DFT results

Calculations on the (110) surface of ScCo [Pm-3m] (8.7 Å film) with PBEsol+DMFT yield a max. long-lived d moment (PM state) of 0.627 μB, a maximum instantaneous local moment of a d shell of 1.565 μB and an effective mass enhancement of 1.665. Calculations on tetragonal Cs2AuMnBr6 [I4/mmm, #139] with PBEsol+DMFT yield a max. long-lived d moment (PM state) of 4.368 μB and a maximum instantaneous local moment of a d shell of 4.443 μB. Calculations on a neutral N vacancy defect in monoclinic CrHfCN [Cm, #8] (32 atoms per supercell) with PBEsol+DMFT yield a max. long-lived d moment (PM state) of 2.599 μB and a maximum instantaneous local moment of a d shell of 2.949 μB. With PBEsol+DMFT, we obtain for orthorhombic Fe5NiB6 [Amm2, #38] a max. long-lived d moment (PM state) of 0.686 μB and a maximum instantaneous local moment of a d shell of 1.797 μB. Calculations on a neutral Ta vacancy defect in cubic TaVFe4 [F-43m, #216] (24 atoms per supercell) with PBEsol+DMFT yield a max. long-lived d moment (PM state) of 0.949 μB and a maximum instantaneous local moment of a d shell of 2.072 μB. With PBEsol+DMFT, we obtain for the (110) facet of orthorhombic Mn5Fe2Ni3 [Cmmm, #65] (4.6 Å thin film) a max. long-lived d moment (PM state) of 3.817 μB and a maximum instantaneous local moment of a d shell of 3.914 μB. With PBEsol+DMFT, we obtain for a neutral Co vacancy defect (site 1 of 2) in rhombohedral MgCo2BiO6 [R3, #146] (40 atoms per supercell) a max. long-lived d moment (PM state) of 0.389 μB and a maximum instantaneous local moment of a d shell of 1.285 μB. Calculations on the (100) facet of tetragonal HfTiZnGa [I-4m2, #119] (4.1 Å thin film) with PBEsol+DMFT yield a max. long-lived d moment (PM state) of 1.068 μB and a maximum instantaneous local moment of a d shell of 1.880 μB. With PBEsol+DMFT, we obtain for the (0001) facet of hexagonal VSn2 [P6_222, #180] (7.3 Å thin film) a max. long-lived d moment (PM state) of 2.937 μB and a maximum instantaneous local moment of a d shell of 3.269 μB. With PBEsol+DMFT, we obtain for a neutral As vacancy defect in tetragonal BaMn2As2O [P4/mmm, #123] (24 atoms per supercell) a max. long-lived d moment (PM state) of 3.881 μB and a maximum instantaneous local moment of a d shell of 4.006 μB. With PBEsol+DMFT, we obtain for a Pb-for-Ga substitution in tetragonal Mn2Fe4Ga2C [P4/mmm, #123] (12.5% Pb doping) a max. long-lived d moment (PM state) of 2.343 μB and a maximum instantaneous local moment of a d shell of 2.875 μB. Calculations on a neutral O vacancy (6-fold site) in Sr2RuZnO6 [I4/m] (40-atom cell) with PBEsol+DMFT yield a max. long-lived d moment (PM state) of 2.246 μB and a maximum instantaneous local moment of a d shell of 2.589 μB.